amorphous indium zinc oxide with an atomic In:Zn ratio of 5:1, O atom (bonded to 3 In and 1 Zn; to 3 In without the defect; 3.03 Å from the defect) at an O vacancy holding one H (charge +1; as H on metal; the missing O was bonded to 4 In; nearest metals In at 2.0 Å, In at 2.4 Å, In at 2.5 Å, In at 2.7 Å and Zn at 3.1 Å) by r2SCAN meta-GGA (remark: such values missed their lab check; a learned potential made the glass) => quadrupole coupling C_Q of ¹⁷O -2.86 MHz, field-gradient asymmetry η 0.12
amorphous In-Ga oxide (In:Ga = 1:1), O atom (bonded to 3 In at 2.04 to 2.15 Å), defect-free, quenched sample 6 by r²SCAN with semicore states (remark: such values missed their lab check; a learned potential made the glass) => quadrupole coupling C_Q of ¹⁷O 3.18 MHz
amorphous gallium zinc oxide with an atomic Ga:Zn ratio of 1:2, O atom (bonded to 2 Ga and 1 Zn; 2.82 Å from the defect) at an O vacancy holding one H (charge +1; as H on metal; the missing O was bonded to 3 Ga; nearest metals Ga at 1.8 Å, Ga at 1.9 Å, Ga at 2.5 Å, Zn at 3.4 Å and Zn at 3.6 Å) by LAK on r²SCAN geometries (remark: such values missed their lab check; a learned potential made the glass; includes a lasting rearrangement of the glass) => quadrupole coupling C_Q of ¹⁷O 5.73 MHz
amorphous indium gallium oxide with an atomic In:Ga ratio of 1:2, O atom (bonded to 2 In and 1 Ga at 1.84 to 2.12 Å), pristine structure from quench run 4 by r²SCAN with semicore states (remark: such values missed their lab check; a learned potential made the glass) => quadrupole coupling C_Q of ¹⁷O 5.82 MHz
amorphous indium gallium oxide with an atomic In:Ga ratio of 2:1, O atom (bonded to 2 In and 1 Ga at 1.83 to 2.16 Å), pristine structure from quench run 6 by r²SCAN with semicore states (remark: such values missed their lab check; a learned potential made the glass) => quadrupole coupling C_Q of ¹⁷O 5.74 MHz
amorphous multicomponent oxide with In, Ga and Zn cations in a mole ratio of 2:1:3, O atom (bonded to 3 In; 3.85 Å from the defect) at interstitial H (charge +1; as a hydroxyl; nearest metals In at 2.6 Å, Ga at 2.6 Å, In at 2.7 Å, In at 3.1 Å and In at 3.2 Å) by LAK on r²SCAN geometries (remark: such values missed their lab check; a learned potential made the glass; includes a lasting rearrangement of the glass) => quadrupole coupling C_Q of ¹⁷O 5.23 MHz
amorphous indium zinc oxide with an atomic In:Zn ratio of 1:5, O atom (bonded to 4 Zn; 3.62 Å from the defect) at an O vacancy holding two H (charge 0; as two H on metals; the missing O was bonded to 4 Zn; nearest metals Zn at 1.9 Å, Zn at 1.9 Å, Zn at 2.3 Å, Zn at 2.4 Å and Zn at 3.1 Å) by HSE06 on r²SCAN geometries (remark: such values missed their lab check; a learned potential made the glass; the sign means little, as η is near 1) => quadrupole coupling C_Q of ¹⁷O 1.42 MHz
amorphous gallium zinc oxide with an atomic Ga:Zn ratio of 5:1, O atom (bonded to 3 Ga; 2.84 Å from the defect) at interstitial H (charge -1; as H on metal; nearest metals Ga at 1.6 Å, Zn at 2.2 Å, Zn at 2.8 Å, Ga at 2.9 Å and Ga at 3.0 Å) by HSE06 on r²SCAN geometries (remark: such values missed their lab check; a learned potential made the glass; usually not the lowest form at this charge) => quadrupole coupling C_Q of ¹⁷O 6.23 MHz